| compound | space group | system | theory | E_f [eV atom⁻¹] | experiment |
|---|---|---|---|---|---|
| Ba7MnW8O32 | P1, triclinic | - | B3LYP | -2.8 | - |
| Sr3Sb2O8 | R-3m | - | r2SCAN | -2.3 | - |
| Ba24FeSn7O40 | C2 | - | r2SCANh | -2.5 | - |
| HgZn3O4 | Pm | - | r2SCAN | -1.2 | - |
| Fe2Al3 | I4/mmm, tetragonal | - | PBEsol | -0.3 | - |
| Sr16Sc31InO64 | Cm | - | r2SCAN | -3.6 | - |
| Pd2AgBi | Pmma, orthorhombic | - | r2SCAN+rVV10 | -0.1 | - |
| TmNb2B6 | P6/mmm, hexagonal | - | r2SCAN | -0.8 | - |
| YSi3 | Cmcm, orthorhombic | - | r2SCAN | -0.3 | - |
| NbNiGe | Pnma, orthorhombic | - | r2SCAN | -0.5 | - |
| La5ZnTe4 | I4/m, tetragonal | - | r2SCAN+rVV10 | -1.5 | - |
| Ag8Ga7BTe8S8 | P1, triclinic | - | HSEsol | -0.4 | - |
| Rh7Pt3 | C2/m, monoclinic | - | r2SCAN | 0.0 | - |
| Ag3In | Fm-3m, cubic | - | r2SCAN | 0.0 | - |
| CaGe4O9 | P321, trigonal | - | r2SCAN | -2.0 | - |
| Cd16Be7MoO24 | Pm | - | r2SCAN | -1.7 | - |
| chalcopyrite CuGaS2 | - | no spin | r2SCAN | -0.7 | - |
| NbFeSb | F-43m, cubic | - | r2SCAN | -0.3 | - |
| Nb8Mn | I4/mmm, tetragonal | - | r2SCAN | 0.0 | - |
| BaTa4O6 | P4/mmm, tetragonal | - | HSE06 | -2.5 | - |
| ordered ScMg0.75Zn0.25 | P4/mmm, tetragonal | - | r2SCAN | -0.1 | - |
| merenskyite (PdTe2) | - | - | vdW-DF-cx | -0.3 | formation enthalpy -75.75 kJ/mol (298.15 K, solution calorimetry) |
| rock-salt LiBr | Fm-3m, cubic | - | r2SCAN | -1.7 | formation enthalpy -83.7 kcal/mol (single crystal, 298 K) |
| La2Sc2O5 | Imma | - | r2SCAN+rVV10 | -3.5 | - |